Calculated properties

Compound & Space group & Case & expt. & Method & Remark & Result \\
\hline
trigonal ZnCdSSe & No. 156 & +2% biaxial strain in the (0001) plane, other dimensions held & - & GGA-PBE & - & average distance from each atom to its closest neighbor 2.470 Å; shortest S nearest-neighbour distance 2.372 Å; longest S–neighbour distance in the first coordination sphere 2.582 Å \\
rhombohedral ordered Mg0.5Zn0.5O & No. 166 & R-3m order with 12% unlike pairs & - & MACE-MPA-0+D3(BJ) (machine-learned potential) & - & energy relative to the R-3m ordering with 25% unlike pairs -1.882 meV per atom \\
monoclinic GeSi2 & No. 12 & +1.2% uniaxial strain along [100] & - & TPSS & - & calculated Eg 0.53 eV \\
Mo3ReS8 & Imm2 & +1.5% uniaxial strain along [100], other dimensions held & - & PBE+D3(BJ) & - & average DOS within approximately ±0.4 eV of the Fermi level 0.257 states/eV per atom; strain energy 1.962 meV per atom; σ_uniaxial (tensile > 0) 2.524 GPa \\
tetragonal Zn2HfBa & No. 123 & +1% uniaxial strain along [110] & - & SevenNet-l3i5 (machine-learned potential) & doubtful: it relaxed to a cell whose proportions differ from the given one's by over 8%; without LO-TO splitting & highest Γ-point phonon frequency 163 cm-1 \\
rhombohedral HfPbLa2O6 & No. 148 & at 3 GPa & - & GGA-PBEsol & - & hole eff. mass (directional harmonic avg.) 0.866 m_e \\
Al2PAs & P-4m2 & on the lattice of Ga2PAs & - & GFN1-xTB (tight binding) & without LO-TO splitting & highest Γ-point phonon frequency 333 cm-1 \\
cubic TiSiO4 & No. 216 & +1.2% shear strain between [110] and [001] & - & GGA-PBE & without LO-TO splitting & highest Γ-point phonon frequency 1052 cm-1 \\
rhombohedral Be3CdSSe3 & No. 160 & - & - & LDA & - & volume per atom 18.3 Å³/atom \\
CdGeS2 & I4/mcm & - & - & optB88-vdW & - & volume per atom 26.4 Å³/atom \\
marcasite-type OsP2 & - & -1% uniaxial strain along [100] & - & r²SCAN & - & calculated direct gap Eg,dir 1.126 eV \\
SnO2 & P6222 & - & SnO2 (P42/mnm): band gap = 3.5 eV (n-type electrode) & HSE06@PBE & - & calculated Eg 3.83 eV \\
AuInSn2 & P-3m1 & - & - & PET-OMat-S (machine-learned potential) & without LO-TO splitting & highest Γ-point phonon frequency 127 cm-1 \\
BaSnHf2O6 & Amm2 & +0.5% uniaxial strain along [100] & - & GGA-PBE & - & volume per atom 14.9 Å³/atom \\
trigonal Zn5MgO6 & No. 156 & +1% biaxial strain in the (0001) plane & - & PBE+D3 & doubtful: the differences between the cells may be largely numerical noise or rounding & hole eff. mass (directional harmonic avg.) 0.665 m_e \\
Bi2Mn2O3Se2 & I4/mmm & +1% uniaxial strain along [100] & - & GGA-PBE & not the ground state & average DOS within approximately ±0.2 eV of the Fermi level 0.326 states/eV per atom; spin polarisation near the Fermi level -1.15 %; maximum site-projected spin moment 3.507 Bohr magnetons; strain energy 0.462 meV per atom; σ_uniaxial (tensile > 0) 0.876 GPa \\